Crystal, System, Theory, Remark, Result
pristine (0001) facet of α-phase Al2O3, "surface Al atom (bonded to 3 O, and to C of the adsorbate; 0.4 Å above the adsorbate-free surface's top heavy atom) beside intact adsorbed CH2, areal coverage of 0.73 per square nanometer", HSE06 ΔSCF on r2SCAN+rVV10 geometries, -, ΔBE(Al 2p3/2) vs. the substrate peak -0.27 eV
bare AlN(10-10), "surface Al atom (bonded to 3 N, and to N of the adsorbate; level with the adsorbate-free surface's top heavy atom; Al-N 1.80 to 1.89 Å, Al-adsorbate N 2.00 Å; one of 3 alike) beside reacted Ta(NMe2)5 (split into C8H24N4Ta (on Al and N) and C2H6N (on Al)), coverage 0.59 per nm²", r2SCAN ΔSCF on r2SCAN+rVV10 geometries, "its lab check passed, but had no case like this; other products may be lower", ΔBE(Al 2p3/2) vs. the substrate peak 0.16 eV; initial-state part of BE(Al 2p3/2) − BE(substrate Al 2p3/2) 0.11 eV; final-state contribution to the Al 2p3/2 core-level shift relative to the substrate peak 0.05 eV